Computed values

| compound | space group | system | theory | result |
|---|---|---|---|---|
| tetragonal Ba2Zn4SnSi3 (barium zinc tin silicide) | No. 99 | - | r²SCAN | atomic volume 21.8 Å³/atom |
| YNi2Ga2 | P4/nmm | - | r²SCAN | average Bader charge of Y 1.76 e; average Bader charge of Ni -0.70 e; average Bader charge of Ga -0.18 e |
| K2Tl3InCl6 | C2/m | - | r2SCAN+rVV10 shifted to the HSE06 gap | threshold energy for direct absorption of 1 per micrometer 3.07 eV; calculated onset energy in excess of the band gap E_g 0.01 eV; threshold energy for direct absorption of 10 per micrometer 3.91 eV; direct absorption coefficient at 589 nm 0.00 per μm; ideal solar conversion efficiency of a 0.5 micron thick PV cell without phonon-assisted absorption 3.8 % |
| spinel MnCr2O4 | - | - | r2SCAN+U | per-atom electron population of the occupied Mn(3d) states 5.2; normalized first moment of the occupied Mn 3d projected density of states about the VBM -2.21 eV; per-atom electron population of the occupied Cr(3d) states 4.1; normalized first moment of the occupied Cr 3d projected density of states about the VBM -2.23 eV; per-atom electron population of the occupied O(2p) states 5.1; normalized first moment of the occupied O 2p projected density of states about the VBM -3.83 eV |
| monoclinic Y2ScIn3Se6 (yttrium scandium indium selenide) | No. 12 | - | r2SCAN+rVV10 | main component V_zz of the EFG tensor at Y 0.79 ×10²¹ V/m²; EFG asymmetry parameter η at the Y site 0.63; main component V_zz of the EFG tensor at Sc 0.53 ×10²¹ V/m²; EFG asymmetry parameter η at the Sc site 0.50; magnitude of e²qQ/h at the Sc site 2.81 MHz; highest ν_NQR(Sc) 0.586 MHz |
| C5A3 (Ca5Al6O14) | - | - | r²SCAN | elastic modulus c11 204 GPa; elastic modulus c12 74.3 GPa; elastic modulus c13 67.9 GPa; elastic modulus c22 209 GPa; elastic modulus c23 58.6 GPa; elastic modulus c33 198 GPa |
| monoclinic PtGeS4 | No. 10 | - | r2SCAN+rVV10 | enthalpy of formation -0.43 eV atom⁻¹ |
| tetragonal intermetallic MgPt5Bi | No. 123 | - | r²SCAN | average Bader volume of Mg 4.9 Å^3; average Bader volume of Pt 19.6 Å^3; average Bader volume of Bi 20.5 Å^3 |
| monoclinic YSc3O (yttrium scandium oxide) | No. 14 | - | r²SCAN | density of electronic states at ε_F 0.64 per eV per atom |
| In2GaSe4 | I-42m | - | r2SCAN+rVV10 | σ_abs/V for a small spherical nanoparticle in water at λ = 400–700 nm 4.7 μm²/μm³; σ_abs/V for a small spherical nanoparticle in water at λ = 700–1350 nm 12 μm²/μm³ |
| brownmillerite-type Sr2MnAlO5 | - | - | r2SCAN+U shifted to the HSE06 gap | refractive index n (λ → ∞) 1.90; clamped-ion dielectric permittivity ε(∞) 3.61; optical constant n at 589 nm 1.96; Δn(λ → ∞) 0.168; birefringence (λ = 589 nm) 0.215; V-number 19 |
| orthorhombic Na3AuGe4 (sodium gold germanide) | No. 59 | - | r²SCAN | enthalpy of formation -0.21 eV atom⁻¹ |
| tetragonal V4Co5Sb5 (vanadium cobalt antimonide) | No. 82 | - | r²SCAN | m_h (∥ ab) 4.4 m_e; effective mass of holes in the c direction 1.6 m_e |
| rhombohedral NaBa3BiO6 (sodium barium bismuth oxide) | No. 167 | - | r²SCAN | effective mass of electrons 0.63 m_e |
| tetragonal intermetallic Yb7Ni4Sn13 | No. 83 | - | r²SCAN | Drude plasma frequency 2.32 eV; rms electron group velocity at E_F 2.59 ×10⁵ m/s; interconnect figure of merit ρλ 26.5 ×10⁻¹⁶ Ω m²; lowest plasma frequency ω_p 1.72 eV; largest principal value of ω_p 3.20 eV; figure of merit ρλ along the optimal transport axis 15.1 ×10⁻¹⁶ Ω m² |
| Ba3LaIr2O9 | C2/c | - | r²SCAN | ρ_calc 7.76 g/cc |
| tetragonal NaPm(SeO4)2 | No. 119 | - | r²SCAN | enthalpy of formation -1.67 eV atom⁻¹ |
| monoclinic Gd(SH)2Cl | No. 11 | recoil-free γ-ray resonance absorption by gadolinium-155 | r2SCAN+rVV10 | gadolinium isomer shift δ_IS (rel. to source in SmPd3 matrix) 0.62 mm/s; eQV_zz(Gd) 1.75 mm/s; main component V_zz of the EFG tensor at Gd 3.98 ×10²¹ V/m²; EFG asymmetry parameter η at the Gd site 0.90 |
| orthorhombic intermetallic Sc2Ru2In | No. 71 | - | r²SCAN | enthalpy of formation -0.44 eV atom⁻¹ |
| trigonal YScTe2 (yttrium scandium telluride) | No. 164 | - | r2SCAN+rVV10 | average Bader charge of Y 1.57 e; average Bader charge of Sc 1.47 e; average Bader charge of Te -1.52 e |
| monoclinic CrTa2Se6 (chromium tantalum selenide) | No. 12 | - | r2SCAN+rVV10 | magnitude of e²qQ/h at the Ta site 1206 MHz; highest ν_NQR(Ta) 258 MHz |
| Gd2Co3Ga9 | Cmcm | - | r²SCAN | orbital-resolved DOS at E_F for Gd 5d (eV⁻¹ per Gd atom) 0.47; orbital-resolved DOS at E_F for Gd 4f (eV⁻¹ per Gd atom) 0.026; orbital-resolved DOS at E_F for Co 3d (eV⁻¹ per Co atom) 0.71; orbital-resolved DOS at E_F for Ga 4s (eV⁻¹ per Ga atom) 0.022; orbital-resolved DOS at E_F for Ga 4p (eV⁻¹ per Ga atom) 0.16 |
| triclinic C4H6Cl4N2Te | No. 2 | - | r2SCAN+rVV10 | enthalpy of formation -0.25 eV atom⁻¹ |
| orthorhombic LiBaPu2N4 (lithium barium plutonium nitride) | No. 63 | - | r²SCAN | Drude plasma frequency 0.71 eV; rms electron group velocity at E_F 1.41 ×10⁵ m/s; interconnect figure of merit ρλ 151 ×10⁻¹⁶ Ω m²; lowest plasma frequency ω_p 0.66 eV; largest principal value of ω_p 0.74 eV; figure of merit ρλ along the optimal transport axis 130 ×10⁻¹⁶ Ω m² |